LaScNi2Ga2 (C2/m) / HSE12s / D(E) averaged from about 0.4 eV below to about 0.4 eV above EF 0.651 states/eV per atom
AlMg2B6 (R-3m, #166) / BEEF-vdW / cell volume per atom 9.1 Å³/atom
BiSrAsO6 (P312, #149), -2.4% biaxial strain in the (0001) plane / PET-OMAD-S (machine-learned potential) / lowest optical phonon frequency at Γ (imaginary shown as negative) 103.2 cm^-1
ZnGa2 (C2/m, #12) / PBEsol / cell volume per atom 16.5 Å³/atom
GaNi2Pd (P4/mmm, #123), +1.6% biaxial strain in the (110) plane / PBEsol / D(E) averaged from about 0.2 eV below to about 0.2 eV above EF 0.926 states/eV per atom / Fermi velocity averaged over the Fermi surface 2.494 10⁵ m/s / DOS spin polarization near EF -45.26 % / highest spin moment of any atom 0.354 μ_B / E_strain 6.447 meV/atom / direction-averaged in-plane stress σip (positive for tension) 5.235 GPa
PdSrBr6 (R-3m, #166) / PET-MAD-S 1.6+D3(BJ) (machine-learned potential) (remark: doubtful: it relaxed to a cell whose proportions differ from the given one's by over 8%) / lowest optical phonon frequency at Γ (imaginary shown as negative) -32.32 cm^-1
Sr6S5Se (C2/m, #12), +2.25% biaxial strain in the (001) plane, other dimensions held / PBEsol (remark: doubtful: two programs disagree under PBEsol) / E_strain 9.815 meV/atom
Zn3Cd3S2Se4 (P3m1, #156) / PBEsol+D3(BJ)+U+SOC / calculated VBM–CBM gap 0.62 eV
MnFeZn4 (P4/mmm), +0.8% uniaxial strain along [100] / HSE06 / D(E) averaged from about 0.2 eV below to about 0.2 eV above EF 0.260 states/eV per atom / DOS spin polarization near EF -21.90 % / highest spin moment of any atom 4.227 μ_B
ordered Sb2S0.5Se2.5 (C2/m, #12) / r2SCAN / heat of formation -0.21 eV per atom
GaNiZr4 (I422, #97) / MACE-MPA-0 (machine-learned potential) / heat of formation -0.37 eV per atom
Au4GaAl3 (P4/mmm) / MACE-MPA-0 (machine-learned potential) / lowest optical phonon frequency at Γ (imaginary shown as negative) -48.62 cm^-1